Calculated properties

1. barium zirconium chloride BaZrCl6 [R-3]: r²SCAN+rVV10 net moment 0.0 μB per atom